Task: estimate the ωB97M-V//ωB97X-D3(BJ) result for gaseous FeF(CO)4⁺ (quintet, cation of: tetracarbonylfluoroiron) (remark: a ground state's spin is unsure).
Answer: singlet energy relative to the quintet (without ZPE) 0.22 eV and triplet–quintet electronic energy gap, E(triplet) − E(quintet) 0.38 eV

Q: What does r2SCAN on r2SCAN+rVV10 geometries give for a surface Si atom (bonded to 3 Si, and to Ru of the adsorbate; 3.0 Å below the adsorbate-free surface's top heavy atom) beside reacted RuO4 (split into O2Ru (on Si) and 2 × O (on Si)) on OH- and H-passivated Si(100)-2×1 (one of each per dimer, OH lining one side of the row and H the other) (adsorbed at an areal density of 0.85/nm²) (remark: other products may be lower)?
A: The initial-state Bader charge of Si (no core hole) is 0.51 e and the Si Bader charge (core-hole state, incl. hole charge) is -1.22 e.

Q: What does ωB97M-V//ωB97X-D3(BJ) give for the gas-phase ion-pair formation e⁻ + InMe(NHtBu) → InMe⁻ + NHtBu⁺ (rearranged) + e⁻ (remark: not checked against measurements)?
A: The 0 K thermochemical threshold energy is 6.18 eV.

Task: estimate the r2SCAN with HSE06 band edges + a polaron self-interaction correction result for Sb on S's site in zinc-blende ZnS (F-43m) (remark: may be too deep; the host's gap may be too narrow; this method missed its lab check).
Answer: acceptor ionization energy (0/-1) 1.64 eV and trap depth Ec − Et (0/-1) 1.73 eV

Task: estimate the r2SCAN ΔSCF on r2SCAN+rVV10 geometries result for an N atom (bonded to 2 C and Si; one of 2 alike) of intact adsorbed SiMe2(NMe2)2 on Ir(111), with a quarter layer of O in fcc hollows (2×2) (coverage 0.98 per nm²) (remark: not checked against measurements).
Answer: N 1s core-level shift relative to N bonded to 2 C and Si in gas-phase SiMe2(NMe2)2 after adding the work function of the adsorbate-free surface 0.28 eV, initial-state part of the N 1s shift (relative to N bonded to 2 C and Si in gaseous SiMe2(NMe2)2, after adding the adsorbate-free surface's work function) 2.61 eV and final-state (screening) part of the N 1s shift (relative to N bonded to 2 C and Si in gaseous SiMe2(NMe2)2, after adding the adsorbate-free surface's work function) -2.33 eV

Q: What does LAK ΔSCF on r2SCAN geometries give for a Zn atom (neighbours O at 1.88, 1.91, 2.08 and 2.39 Å; nearest metal Zn at 3.08 Å; 2.67 Å from the defect) at interstitial H (charge +1; as a hydroxyl; nearest metals Zn at 2.6 Å, Ga at 2.6 Å, Zn at 2.7 Å, In at 2.8 Å and In at 3.2 Å) in a-InGaZnO4 obtained at a quenching rate of 3 K ps⁻¹ (remark: not checked against measurements; a learned potential made the glass; includes a lasting rearrangement of the glass; without the cell's charged background, about 0.2 eV higher per unit of positive charge)?
A: The Zn 2p core-level binding energy shift relative to the Zn average in the defect-free film is 0.72 eV.

Q: What does a collision-limit estimate on ωB97M(2)//PBE0-D3(BJ) with Lindemann falloff give for the gas-phase reaction cyclo[CH(CH(CH3)2)CH2CH2CH(CH3)CH2CH2] → cyclo[CH(CH3)CH2CH2CHCH2CH2] + CH3CHCH3 (remark: not checked against measurements)?
A: The upper-limit log10 k (k in s⁻¹) at 300 °C with 100 Pa of N2 as bath gas is -10.9.

Q: What does rev-vdW-DF2//r2SCAN+rVV10 give for a neutral Ge atom on Si's site in H-covered Si(001)-2×1, strained by −1.5% in its plane (2.29 nm² cell) (remark: r2SCAN+rVV10 missed its lab check)?
A: The E_seg(9→1), top layer, negative = favourable is 0.07 eV, the E_seg, 9th → 2nd layer (negative if favorable) is -0.02 eV, the segregation energy from layer 9 to layer 3 (between dimer rows), negative if favorable is -0.03 eV, the third-layer segregation energy under a dimer row, referenced to the ninth layer, negative if favourable is 0.02 eV, the segregation energy from the ninth to the fourth atomic layer (between the dimer rows), negative if favourable is -0.04 eV and the segregation energy from the ninth to the fourth atomic layer (under a dimer row), negative if favourable is 0.04 eV.

Q: What does DFT-PBEsol give for wurtzite-type GaN with erbium substituted on 50% of the cation sites (zero stress, single Ga24Er24N48 SQS, lowest-energy unconstrained switching path found, 48 f.u. reversed) (remark: not checked against measurements; the saddle is unconfirmed)?
A: The polarization reversal barrier is 45.8 meV per formula unit.

Task: estimate the DFT-PBEsol result for wurtzite Zn0.67Mg0.33O with Sr on 8.33% of the cation sites (stress-free, one quasi-random Zn28Mg16Sr4O48 cell) (remark: not checked against measurements).
Answer: lattice parameter a 3.308 Å and unit-cell dimension along the c axis 5.214 Å

Task: estimate the HSE06-D3(BJ)//r2SCAN+rVV10 result for the reaction C4H7O2* + H* → C3H8 + CO2* at a full inhibitor layer of butanoic acid (bound by nPrCOOH + OH* → C4H7O2* + H2O; 3.4 per nm²) on amorphous SiO2 surface with an OH density of 4.1 nm⁻² (supercell area of 1.45 nm²) (remark: r2SCAN+rVV10 missed its lab check on layers' densities and losses; one patch of a glass that a learned potential made; the slab has a lower form).
Answer: energy change of reaction, with the gaseous product released from the surface 1.92 eV

Task: estimate the B2GP-PLYP-D3(BJ)//ωB97X-D3(BJ) result for the gas-phase dissociative electron attachment e⁻ + nPrNH2 → C2H5⁻ + CH2NH2 (parent molecule: propylamine) (remark: not checked against measurements).
Answer: 0 K thermochemical threshold energy 3.65 eV

Q: What does transition-state theory on RPBE//r2SCAN+rVV10 give for the etch step SF6(g) → 3 F (each on 1 Rh) + SF3 (near the surface, with no covalent bond to it), where the SF3 is held as a cation (SF6 breaking its S-F bond) on Rh(111) at zero adsorbate coverage (cell area 0.99 nm²) (remark: not checked against measurements; its electronic state is in doubt; r2SCAN+rVV10's magnetism here may be an artefact)?
A: The common logarithm of the reaction frequency per free site in s⁻¹ at 25 °C, gas supplied at 1 Torr is -9.4, the common logarithm of the reaction frequency per free site in s⁻¹ at 250 °C, gas supplied at 1 Torr is -3.5 and the common logarithm of the reaction frequency per free site in s⁻¹ at 600 °C, gas supplied at 1 Torr is 0.0.

Q: What does scalar-relativistic r2SCAN give for an isolated neutral Ca–Rb atom pair (lowest state identified, negative values mean the rubidium end is negative)?
A: The permanent dipole moment (PDM) at R = 1.2 Å is -0.41 D, the permanent dipole moment (PDM) at R = 1.3 Å is -0.33 D, the permanent dipole moment (PDM) at R = 1.4 Å is -0.09 D, the permanent dipole moment (PDM) at R = 1.5 Å is 0.19 D, the permanent dipole moment (PDM) at R = 1.6 Å is 0.99 D and the permanent dipole moment (PDM) at R = 1.8 Å is 1.65 D.

Q: What does ωB97M(2)//PBE0-D3(BJ) give for the gas-phase reaction SiFI3 → SiFI2 + I?
A: The ΔrH(298 K) is 293.5 kJ/mol.

Task: estimate the transition-state theory with Eckart tunneling on PBE0-D3(BJ)//ωB97X-D3(BJ) result for the gas-phase reaction CH3C(O)OH + Si(OCH3)(OSiH3)3 → CH3OH + Si(OSiH3)3(OC(O)(CH3)) (second reactant: a molecular model of a methoxy group; surface modeled: silica) (remark: not checked against measurements).
Answer: decadic logarithm of the reaction rate constant in cm³ per molecule per second at 100 °C in the high-pressure limit -21.3, decadic logarithm of the reaction rate constant in cm³ per molecule per second at 200 °C in the high-pressure limit -20.4, decadic logarithm of the reaction rate constant in cm³ per molecule per second at 300 °C in the high-pressure limit -19.9 and decadic logarithm of the reaction rate constant in cm³ per molecule per second at 400 °C in the high-pressure limit -19.4

Task: estimate the transition-state theory on RPBE with r2SCAN+rVV10's prefactor result for a single Ir adatom on a pseudomorphic Ir overlayer one atomic layer thick on Ru(0001) (remark: not checked against measurements; the added element's arrangement is assumed).
Answer: adatom hop rate per path along the easy diffusion direction at 25 °C 2.5e+06 s⁻¹, adatom hop rate per path along the easy diffusion direction at 100 °C 4e+07 s⁻¹, adatom hop rate per path along the easy diffusion direction at 250 °C 9.4e+08 s⁻¹ and adatom hop rate per path along the easy diffusion direction at 400 °C 5.4e+09 s⁻¹

Q: What does r2SCAN ΔSCF on r2SCAN+rVV10 geometries give for a surface Hf atom (bonded to 6 O; 0.8 Å below the adsorbate-free surface's top heavy atom) beside intact adsorbed acetic acid on clean (001)-oriented monoclinic HfO2 surface (adsorbed at an areal density of 0.95/nm²) (remark: its lab check passed, but had no case like this; the surface is metastable, as it has a lower form; at best metastable, as a reacted form is lower; a bond of the surface opens; less sure for a transition metal in a compound)?
A: The EB(Hf 4f7/2) − EB(substrate Hf 4f7/2) is 0.17 eV, the ΔBE_initial(Hf 4f7/2) vs. substrate peak is 0.00 eV and the screening component of the substrate-referenced hafnium 4f7/2 binding-energy shift is 0.17 eV.

Task: estimate the RPBE//rev-vdW-DF2 result for the reaction Rh(acac)* → Rh* + acac* on Al/Rh-terminated RhAl(110) (acac: acetylacetonate) (remark: this method puts whole depositions too far uphill).
Answer: energy of reaction with all species adsorbed separately 0.25 eV

Task: estimate the rev-vdW-DF2//r2SCAN+rVV10 result for a neutral Si atom on Ga's site in clean GaAs(001)-c(4×4)β (1.28 nm² cell) (remark: r2SCAN+rVV10 missed its lab check).
Answer: segregation energy from the ninth atomic layer to the third atomic layer (negative if favourable) -0.67 eV, segregation energy from the ninth atomic layer to the fifth atomic layer (negative if favourable) -0.26 eV and segregation energy from the ninth atomic layer to the seventh atomic layer (negative if favourable) -0.11 eV

Task: estimate the LAK on r2SCAN geometries result for an O atom (bonded to 2 In and 2 Zn; 2.75 Å from the defect) at an O vacancy holding one H (charge -1; as H on metal; the missing O was bonded to 2 In and 1 Ga; nearest metals Ga at 1.7 Å, In at 2.1 Å, Zn at 2.7 Å, In at 3.4 Å and Zn at 3.5 Å) in amorphous indium gallium zinc oxide with an atomic ratio of In:Ga:Zn = 4:2:3 (remark: such values missed their lab check; a learned potential made the glass; it may ionize in a larger cell; metals trap two of the electrons, and in HSE06 such forms are almost never as stable as charge +1; includes a lasting rearrangement of the glass; the sign means little, as η is near 1).
Answer: electric quadrupole coupling constant C_Q of the O-17 nucleus -2.03 MHz

Task: estimate the RPBE//rev-vdW-DF2 result for the reaction Si2H6* → 2 SiH3* on Si-terminated NiSi2(111) precovered with 3.3 acac per nm² (1.54 nm² cell, acac: acetylacetonate) (remark: the clean surface's cell may differ in width).
Answer: ΔΔE_TS (covered − clean, each vs. gas phase) 1.18 eV

Task: estimate the PBEsol + Landauer transport result for Ta substituting for Ni at the Σ3 (112)[1-10] symmetric tilt grain boundary in CsCl-type NiAl (segregant areal density 2.49 nm^-2) (remark: the same calculation in r2SCAN missed its lab check on pure metals' clean boundaries; may not be converged).
Answer: ΔγGB (specific resistance change from the clean GB) 0.431 fΩ m², specific resistance 0.712 fΩ m², mean electron reflectance 42.7 % and Landauer–Büttiker conductance per unit area 0.6005 ×10¹⁵ S/m²

Task: estimate the PBE0-D3(BJ)//ωB97X-D3(BJ) result for the gas-phase electron-impact dissociative ionization e + Mo(C6H6)(CO) → Mo(C6H6)⁺ + CO + 2e (remark: not checked against measurements).
Answer: 0 K thermochemical threshold energy 7.99 eV

Q: What does transition-state theory on r2SCAN+rVV10 give for the reaction Mo(PhEt)2 → C16H19Mo* + H* (by C-H scission; Mo(PhEt)2 = bis(ethylbenzene)molybdenum) at a full inhibitor layer of butanal (bound by butanal → C4H7O* + ½ H2; 4.0 per nm²) on bare (110) face of tungsten (cell footprint 1.48 nm², gas pressure set to 10 Pa) (remark: not checked against measurements; assumes that the H is carried off; with estimated vibrations)?
A: The log10 of the net rate per site in s⁻¹ at 150 °C, ignoring competing reactions is -15.4, the log10 of the net rate per site in s⁻¹ at 250 °C, ignoring competing reactions is -13.1 and the log10 of the net rate per site in s⁻¹ at 350 °C, ignoring competing reactions is -11.4.

Q: What does DFT-r2SCAN give for a Zn atom (neighbours O at 1.95, 2.02, 2.13 and 2.32 Å; H at 1.62 Å; nearest metal Ga at 2.76 Å; 1.62 Å from the defect) at an O vacancy holding one H (charge -1; as H on metal; the missing O was bonded to 2 Ga and 1 Zn; nearest metals Ga at 1.8 Å, Zn at 2.0 Å, Ga at 2.4 Å, Zn at 2.5 Å and Zn at 3.1 Å) in amorphous indium gallium zinc oxide with an atomic ratio of In:Ga:Zn = 1:3:6 (remark: not checked against measurements; a learned potential made the glass; it may ionize in a larger cell; metals trap two of the electrons, and in HSE06 such forms are almost never as stable as charge +1; without the cell's charged background, about 0.2 eV higher per unit of positive charge; with the core hole its sign may differ)?
A: The Zn 1s binding energy shift without final-state effects, relative to the Zn average in the defect-free film is 0.30 eV and the initial-state Zn 1s core-level shift (CLS) from the same atom's binding energy in the pristine structure is 0.20 eV.

Task: estimate the r2SCAN+rVV10 result for one NO molecule in borophosphosilicate glass with three B and two P to 14 Si (modelled as Si28B6P4O75) (at one cell's lowest site, centred 2.76 Å from the nearest atom of the undisturbed glass, closest contact N to O 2.68 Å, at rest) (remark: the glass is a bond-switching model; the search can miss sites where the gas takes an electron or reacts).
Answer: molecular Bader charge -0.03 e, spin population on the molecule normalised to that of the free molecule 0.97, length of the intramolecular bond (r_intra) 1.167 Å, largest shift in position of a host atom 1.05 Å, glass strain energy 0.04 eV and strain energy remaining after removal of the gas 0.04 eV

Q: What does rev-vdW-DF2 give for Mo(cyclo[C(CHCH3)CHCHCHCHCH]) adsorbed at the (111) face of Mo?
A: The d_min(Mo_ads-Mo_surf) is 2.58 Å, the minimum bond length from adsorbed-species carbon to surface molybdenum is 2.26 Å, the longest carbon-carbon bond length in the adsorbate is 1.52 Å and the max. Mo-C bond length (adsorbate) is 2.37 Å.

Q: What does r2SCAN+rVV10 give for the reaction SiCl4(g) → SiCl3* + Cl* (dissociative adsorption; SiCl3 goes to the C atom and Cl to the Si atom) at two bonded surface atoms (bare Si and bare C) on otherwise H-covered 4H-SiC(11-20) (1.07 nm² cell) (remark: this method missed its lab check on barriers)?
A: The ΔE‡ (from the adsorbed state) is 0.47 eV, the TS energy vs. separated reactants is 0.00 eV, the backward reaction barrier is 1.53 eV and the maximum uphill energy along the reaction pathway, from any state to any later one is 0.47 eV.

Q: What does PBE0-D3(BJ) give for the gas-phase reaction BF3(NH2Me) → BF3 + MeNH2 (remark: this method missed its lab check)?
A: The bond dissociation energy at 298 K (as an enthalpy) is 108.5 kJ/mol and the entropy of reaction, ΔS_rxn (T = 298 K, P = 1 bar) is 160 J/(mol K).

Task: estimate the r2SCAN+rVV10 result for a C dangling bond (backed by three C) near the interface of SiO2 on diamond(111) (0.8 Å into the diamond from interface 2, total charge 0, reaction: C• + H2 → C-H + H) (remark: one path at one site in one model; not checked against measurements).
Answer: initial-state energy relative to the isolated neutral dangling bond and gas-phase H2 0.56 eV, ETS relative to neutral DB + H2(g) 0.62 eV, EFS relative to neutral DB + H2(g) 0.36 eV and reaction energy at infinite separation of reactants and products 0.16 eV

Q: What does ωB97X-D3(BJ) give for gaseous RhCl(OH)⁺ (triplet, cation of: chloro(hydroxo)rhodium)?
A: The harm. freq. (mode 1/6, ascending) is 185 cm^-1, the harm. freq. (mode 2/6, ascending) is 360 cm^-1, the harm. freq. (mode 3/6, ascending) is 461 cm^-1, the harm. freq. (mode 4/6, ascending) is 778 cm^-1, the harm. freq. (mode 5/6, ascending) is 987 cm^-1 and the harm. freq. (mode 6/6, ascending) is 3679 cm^-1.